Simulation summary

Crystal & Symmetry & Case & Method & Remark & Result \\
\hline
cubic ScLiAg2Cl6 & Fm-3m, No. 225 & - & MS2 & - & hole eff. mass (directional harmonic avg.) 1.392 m_e \\
orthorhombic Pb2SbTaO6 & Amm2, No. 38 & - & PBEsol & - & hole eff. mass (directional harmonic avg.) 0.609 m_e \\
rhombohedral SrPbF2I2 & R-3m, No. 166 & - & PBE+D3 & - & hole eff. mass (directional harmonic avg.) 1.336 m_e \\
rhombohedral AlFe2BiO6 & R3, No. 146 & -4.5% biaxial strain in (0001), no Poisson relaxation & PBE & doubtful & hole eff. mass (directional harmonic avg.) 2.265 m_e \\
Cs2SnClI5 & I4mm & - & revPBE & doubtful & hole eff. mass (directional harmonic avg.) 1.375 m_e \\
monoclinic BiSbSe3 & Cc, No. 9 & -2% isotropic strain within the (100) plane & PBE & - & hole eff. mass (directional harmonic avg.) 0.616 m_e; strain energy Es 3.196 meV/atom; average in-plane stress (tensile positive) -0.856 GPa \\
rhombohedral ordered AlTe0.5Se0.5 & R3m, No. 160 & - & PBE+D3(BJ) & - & hole eff. mass (directional harmonic avg.) 0.329 m_e \\
rhombohedral In3Y3Sc2O12 & R3, No. 146 & - & LAK & doubtful & hole eff. mass (directional harmonic avg.) 2.857 m_e \\
monoclinic Ag3Na3K2Se4 & Cm, No. 8 & - & RPBE & doubtful & hole eff. mass (directional harmonic avg.) 0.924 m_e \\
orthorhombic Zr2BiNaO6 & Amm2, No. 38 & - & PBE & - & hole eff. mass (directional harmonic avg.) 1.889 m_e \\
ordered Cd0.5Zn0.5Cl2 & - & 2D sheet & PBEsol+D3(BJ) & doubtful & hole eff. mass (directional harmonic avg.) 1.061 m_e \\
rhombohedral AlBiO3 & R3m, No. 160 & under an applied pressure of 5 GPa & PBEsol+D3(BJ) & - & hole eff. mass (directional harmonic avg.) 1.384 m_e \\
tetragonal TaScBa2O6 & P4/mmm, No. 123 & -1.2% isotropic strain within the (001) plane & r2SCAN & doubtful & hole eff. mass (directional harmonic avg.) 1.634 m_e \\
orthorhombic SnHfCa2O6 & Pmm2, No. 25 & - & RPBE & doubtful & hole eff. mass (directional harmonic avg.) 1.671 m_e \\
trigonal ZrSiC2 & P3m1, No. 156 & - & RPBE & - & hole eff. mass (directional harmonic avg.) 0.827 m_e \\
orthorhombic NbScO4 & Cmmm, No. 65 & [100]–[001] shear strain: +1.2% & r2SCAN & - & hole eff. mass (directional harmonic avg.) 2.050 m_e; strain energy Es 0.704 meV/atom; shear stress component 1.571 GPa \\